Task: estimate the vdW-DF2 result for the (100) surface of cuprostibite (Cu2Sb) (5.9 Å slab) (remark: doubtful: it includes the strain energy of another functional's geometry).
Answer: γ_surf 0.64 J m⁻²

Q: What does SevenNet-0 (machine-learned potential) give for a monoclinic potassium manganese sulfide KMnS2(001) slab in No. 15 (7.3 Å slab)?
A: The γ_surf is 0.46 J m⁻².

Q: What does DFT-LDA give for a rock-salt SnSe(001) slab (9.0 Å slab) (remark: doubtful: it includes the strain energy of another functional's geometry)?
A: The γ_surf is 0.36 J m⁻².

Task: estimate the DFT (PBEsol) result for a rock-salt MgS(001) slab in No. 225 (10.4 Å slab).
Answer: γ_surf 0.49 J m⁻²

Q: What does AM05 give for a trigonal strontium zinc antimonide SrZn2Sb2(11-20) slab in No. 164 (4.5 Å slab) (remark: doubtful: it includes the strain energy of another functional's geometry)?
A: The γ_surf is 0.46 J m⁻².

Task: estimate the DFT (PBEsol) result for the (100) surface of InAl2Sb3 in I-4m2 (11.1 Å film).
Answer: γ_surf 0.56 J m⁻²

Q: What does PET-OMat-S (machine-learned potential) give for a monoclinic HfTiGe2Si2(100) slab in No. 5 (8.7 Å slab)?
A: The γ_surf is 1.40 J m⁻².

Q: What does DFT (PBE) give for the (111) surface of W3Ni in Pm-3m (6.7 Å film) (remark: doubtful: it includes the strain energy of another functional's geometry)?
A: The γ_surf is 2.76 J m⁻².

Task: estimate the PET-MAD-S 1.6 (machine-learned potential) result for a rhombohedral intermetallic AuAg(11-20) slab in No. 166 (4.3 Å slab).
Answer: γ_surf 1.10 J m⁻²

Task: estimate the EAM (force field) result for a γ-TiCu(100) slab (7.8 Å slab).
Answer: γ_surf 1.69 J m⁻²

Task: estimate the DFT (PBE) result for a rhombohedral Li5Cl3Br2(11-20) slab in No. 166 (3.6 Å slab) (remark: doubtful: it includes the strain energy of another functional's geometry).
Answer: γ_surf 0.21 J m⁻²

Q: What does r2SCAN+rVV10 give for a tetragonal intermetallic RuAl2(100) slab in No. 139 (15.6 Å slab) (remark: doubtful: it includes the strain energy of another functional's geometry)?
A: The γ_surf is 2.95 J m⁻².

Task: estimate the SCAN result for a face-centered cubic Li(001) slab (10.8 Å slab).
Answer: γ_surf 0.48 J m⁻²

Task: estimate the PET-OMAD-S (machine-learned potential) result for the (11-20) surface of wurtzite InSb in P63mc (9.4 Å film).
Answer: γ_surf 0.38 J m⁻²

Task: estimate the PET-OMat-S (machine-learned potential) result for a tetragonal Pb4TeSSe2(100) slab in No. 139 (9.2 Å slab).
Answer: γ_surf 0.18 J m⁻²

Q: What does MACE-MPA-0 (machine-learned potential) give for an orthorhombic Ga3PAs2(010) slab in No. 44 (5.9 Å slab)?
A: The γ_surf is 0.58 J m⁻².